First-principles data

formula	space group	theory	mean distance from the Ta site to its 4 nearest neighbours [Å]
HfTaSi₈C₁₀	Cm	PBE	2.087